Simulation summary

Task: estimate the r2SCAN+rVV10 result for tetragonal GaSbO4 (I41md).
Answer: density 6.59 g/cm³, energy above competing phases -106 meV/atom and cohesive energy 4.70 eV/atom
In the lab, GaSbO4 (rutile, P42/mnm) shows a density of 6.54 g/cm³.

Task: estimate the r2SCAN result for orthorhombic AlFe4B4 (Immm).
Answer: density 6.28 g/cm³, energy above competing phases 5 meV/atom, cohesive energy 5.51 eV/atom and states at Fermi level 0.38 per eV per atom

Task: estimate the r2SCAN+rVV10 result for orthorhombic NbRaO3 (Amm2) (nonmagnetic calculation).
Answer: density 8.49 g/cm³, cohesive energy 6.45 eV/atom and states at Fermi level 0.259 per eV per atom

Task: estimate the r2SCAN result for rhombohedral Al3CuO6 (R3).
Answer: density 4.57 g/cm³, energy above competing phases 35 meV/atom and cohesive energy 5.77 eV/atom

Q: What does r2SCAN give for monoclinic GaNbZrGe3 (C2)?
A: The density is 7.61 g/cm³, the energy above competing phases is 89 meV/atom, the cohesive energy is 4.85 eV/atom and the states at Fermi level is 0.30 per eV per atom.

Task: estimate the r2SCAN result for CuAlTe2 (I-42d).
Answer: density 5.23 g/cm³, energy above competing phases -37 meV/atom and cohesive energy 3.43 eV/atom
Measurements on it find a density of 5.5 g/cm³ (chalcopyrite).

Task: estimate the r2SCAN+rVV10 result for tetragonal IrAl5Cu6Te12 (I-4).
Answer: density 5.81 g/cm³, energy above competing phases 91 meV/atom, cohesive energy 3.67 eV/atom and states at Fermi level 0.17 per eV per atom

Task: estimate the r2SCAN result for cubic Pb4CuPd3Zr4 (P-43m).
Answer: density 9.95 g/cm³, energy above competing phases 41 meV/atom, cohesive energy 4.68 eV/atom and states at Fermi level 0.34 per eV per atom

Q: What does r2SCAN give for cubic Zn2Ni20MoB6 (Fm-3m)?
A: The density is 8.60 g/cm³, the energy above competing phases is 3 meV/atom, the cohesive energy is 5.04 eV/atom and the states at Fermi level is 0.49 per eV per atom.

Q: What does r2SCAN give for Co2Sc2O7 (Fd-3m)?
A: The density is 5.00 g/cm³, the energy above competing phases is 23 meV/atom and the cohesive energy is 5.74 eV/atom.

Q: What does r2SCAN+U give for Ni7V16O48 (P-1)?
A: The density is 4.22 g/cm³ and the energy above competing phases is 44 meV/atom.

Task: estimate the r2SCAN result for Cs3K2Ti8O18 (Pm).
Answer: density 4.00 g/cm³, energy above competing phases 41 meV/atom, cohesive energy 5.97 eV/atom and states at Fermi level 0.09 per eV per atom

Q: What does r2SCAN give for rhombohedral Al4Ta2C5 (R-3m)?
A: The density is 7.13 g/cm³, the energy above competing phases is 44 meV/atom, the cohesive energy is 6.56 eV/atom and the states at Fermi level is 0.13 per eV per atom.

Q: What does r2SCAN give for rhombohedral Sn2Ga4Cu3Ni8Ge2 (R-3m)?
A: The density is 8.50 g/cm³, the energy above competing phases is 61 meV/atom, the cohesive energy is 4.13 eV/atom and the states at Fermi level is 0.34 per eV per atom.

Task: estimate the PBEsol result for Bi4Ti3O12 (P-1).
Answer: density 7.97 g/cm³ and energy above competing phases 85 meV/atom
Experimentally, Bi4Ti3O12 (orthorhombic, Aea2) has a density of 7.85 g/cm³.

Q: What does r2SCAN give for tetragonal V2ThAc2N6 (I4/mmm)?
A: The density is 9.24 g/cm³, the cohesive energy is 6.18 eV/atom and the states at Fermi level is 0.386 per eV per atom.

Q: What does r2SCAN give for orthorhombic SnCd2O4 (Pbam)?
A: The density is 7.62 g/cm³, the energy above competing phases is -15 meV/atom and the cohesive energy is 3.92 eV/atom.

Task: estimate the r2SCAN result for wurtzite BeTe.
Answer: density 5.01 g/cm³, energy above competing phases 6 meV/atom and cohesive energy 3.49 eV/atom
Experimentally, BeTe (F-43m) has a cohesive energy of 661 kJ/mol, or 3.43 eV per atom (heats of formation). Experimentally, BeTe (zincblende, F-43m) has a density of 5.09 g/cm³ (calculated (X-ray) density).

Task: estimate the r2SCAN result for tetragonal Au3CuTi4 (P4mm).
Answer: density 10.84 g/cm³

Q: What does r2SCAN give for tetragonal Al48MgThSi10 (P4/m)?
A: The density is 3.15 g/cm³, the cohesive energy is 3.66 eV/atom and the states at Fermi level is 0.391 per eV per atom.

Q: What does r2SCAN give for trigonal Pd2La2S (P-3m1)?
A: The density is 6.73 g/cm³, the energy above competing phases is 270 meV/atom, the cohesive energy is 5.02 eV/atom and the states at Fermi level is 0.36 per eV per atom.

Q: What does r2SCAN give for tetragonal TlO2 (I4/mmm)?
A: The density is 9.95 g/cm³, the energy above competing phases is 440 meV/atom, the cohesive energy is 2.81 eV/atom and the states at Fermi level is 0.33 per eV per atom.

Q: What does r2SCAN give for monoclinic Cu2K4Te2S (C2/c)?
A: The density is 3.01 g/cm³, the energy above competing phases is 48 meV/atom and the cohesive energy is 2.97 eV/atom.

Q: What does r2SCAN+rVV10 give for orthorhombic InKGe4Se6S4 (C2221)?
A: The density is 3.72 g/cm³, the energy above competing phases is 8 meV/atom and the cohesive energy is 3.54 eV/atom.